Calculated properties

| Crystal | Space group | Case | Theory | Remark | Result |
|---|---|---|---|---|---|
| Pt₃NiS₄ | Fmmm, #69 | - | TASK | doubtful: the gap is so narrow that the bands may be inverted | hole mass (harmonic mean over directions) 0.440 m_e |
| AlPtTa | F4̄3m, #216 | neutral V(Al) center, cell size N_atoms = 24 | M08-HX | doubtful: the moment doesn't fit the electron count, so bands are partly filled on this k-mesh | calculated widest gap near the Fermi level 0.481 eV; calculated gap between filled and empty levels 0.000 eV; net spin moment of the cell 1.25 μB; largest spin moment on one atom 0.226 μB |
| TlLa₂NaSe₂S₂ | P2/m, #10 | - | HSE | - | hole mass (harmonic mean over directions) 0.322 m_e; energy of mixing from NaLa2TlSe4 and NaLa2TlS4 in the P2/m structure 9.426 meV/atom |
| Sn₄Mg₂Sr | P1̄, #2 | neutral V(Sr) center, cell size N_atoms = 28 | r2SCAN+SOC | - | density of states within about 0.4 eV of the Fermi level 0.337 states/eV per atom |
| IrSi | P21/c | (010) surface, 20.5 Å film | rev-vdW-DF2 | - | calculated band gap 0.00 eV |
| MgZn6O7 | R3 | neutral O vacancy (site 2 of 3), 28-atom cell, from the pure elements | vdW-DF2 | doubtful: it includes the strain energy of another functional's geometry | formation energy 4.07 eV |
| YGe₂TaO₈ | I4̄, #82 | neutral V(Ge) center (site 2 of 2), cell size N_atoms = 24 | r²SCAN | - | net spin moment of the cell 4 μB; largest spin moment on one atom 0.679 μB |
| platinum disulfide | Fd3̄m, #227 | (001) surface plane, d_slab = 12.5 Å | r²SCAN | - | surface energy 0.93 J/m² |
| YCuSnS3 | Ama2 | - | HSE | - | calculated band gap 2.10 eV |
| Pt₄Sc₅Mg | P4/mmm, #123 | - | GGA-PBEsol | - | shear modulus (Hill average) 39.47 GPa; Young's modulus (Hill average) 103.7 GPa; elastic constant C11 181.1 GPa; elastic constant C12 100.3 GPa; elastic constant C13 80.23 GPa; elastic constant C33 78.53 GPa |
| La2TiIr4Ge3 | C222 | Cu substituting for Ir (site 1 of 3), 1 in 12 | r²SCAN | - | lattice constant a 5.912 Å; lattice constant b 5.935 Å; lattice constant c 10.71 Å; mean distance from the doped site to its 4 nearest neighbours 2.482 Å; change in volume per atom -0.094 % |
| AuPt₄Sc | F4̄3m, #216 | - | MACE-MPA-0 (machine-learned potential) | - | volume 17.4 Å³ per atom |